SnGe2 in I41/amd, (001) surface, 4.5 Å film, hydrogen-capped / r2SCAN+D3(BJ)+SOC / calculated band gap 2.56 eV
Cu<sub>2</sub>HgSiTe<sub>3</sub>S in Cm, No. 8 / AM05 (remark: doubtful: the gap is so narrow that the bands may be crossed or inverted) / calculated band gap 0.09 eV
NbRh<sub>5</sub>, film, in (100) orientation,, about 8 Å thick, with Hf for the outermost Nb / DFT-HSE06 / calculated band gap 0.00 eV
PbO in Pnma, No. 62, two-dimensional structure, 1 layer / BEEF-vdW / calculated band gap 2.53 eV [lab value: bulk PbO (phase not stated): band gap = 2.8 eV]
TiPtGa in P6<sub>3</sub>/mmc, No. 194 / DFT-HSE06 / calculated band gap 0.00 eV
Mo2Zn in P-3m1, (10-10) surface, 11.5 Å film / DFT-HSE06 / calculated band gap 0.00 eV
MgCdZn<sub>8</sub>O<sub>10</sub> in Cmmm, No. 65 / DFT (LDA) (remark: doubtful: the gap is so narrow that the bands may be crossed or inverted) / calculated band gap 0.03 eV
InGa<sub>2</sub>P<sub>2</sub>Sb in Cm, No. 8, (0 1 0) surface plane, 6.2 Å film / sX-LDA / calculated band gap 0.71 eV
TiCoP in Pnma, (010) surface, 5.3 Å film / MS1 / calculated band gap 0.00 eV
RhNiCuZn in F-43m, No. 216, (1 1 0) surface plane, 4.1 Å film / r2SCAN+rVV10 / calculated band gap 0.00 eV
CoGe<sub>2</sub> in I4/mcm, No. 140, (1 0 1) surface plane, 3.8 Å film / DFT-HSE06 / calculated band gap 0.00 eV [lab value: bulk CoGe2 (phase not stated): band gap = 0 eV (metallic, no gap)]
MgY<sub>2</sub>GeO<sub>6</sub> in R-3, No. 148, (11-20) surface plane, 5.4 Å film / DFT-HSE06 / calculated band gap 4.78 eV
CaZn<sub>2</sub>AlSi, film, in (100) orientation,, about 12 Å thick ({100} on the underlying tetragonal axes) / HSEsol+SOC / calculated band gap 0.00 eV
Pd<sub>3</sub>S in Cmcm, No. 63, (1 0 0) surface plane, 7.3 Å film / v2-sregTM / calculated band gap 0.00 eV
Hf<sub>2</sub>RuAu<sub>6</sub> in C2/m, No. 12, (0 0 1) surface plane, 12.4 Å film / r2SCAN+SOC / calculated band gap 0.00 eV
Pb2O3 in P21/c, (001) surface, 14.4 Å film / DFT-r2SCAN / calculated band gap 1.33 eV